Formula	System	Method	Remark	Transition level above valence band of amorphous Al2O3 (+2/-1) [eV]	Transition level below conduction band of amorphous Al2O3 (+2/-1) [eV]
N_O defect near the interface between amorphous Al2O3 and the amorphous InGa3Zn2O8 beneath it	d = 1.1 Å from interface 1 into a-InGa3Zn2O8, first shell 2 Ga / 1 In	HSE	one site in one model; the glass itself may hold the carrier; includes a wider rearrangement of the stack; not converged with the cell's size; this method missed its lab check	1.90	3.54